Crystal & Symmetry & Theory & Formation enthalpy [eV atom⁻¹] \\
\hline
Ag₂CdGeS₄ & No. 82 & r²SCAN+rVV10 & -0.43 \\
Mg13Mn17O48 & P-1 & r²SCAN+U & -2.24 \\
Ni7RhAs7Se8S & P1 & r²SCAN & -0.34 \\
LaZn₃As₃ & No. 12 & PBEsol & -0.53 \\
full-Heusler Co₂CrAl & - & r²SCAN & -0.20 \\
CsPt₄Cd₂In₅ & No. 129 & r²SCAN+rVV10 & -0.45 \\
CsPb₅ScO₁₂ & No. 12 & r²SCAN+rVV10 & -1.48 \\
MgPdTe & F-43m & PBEsol & -0.69 \\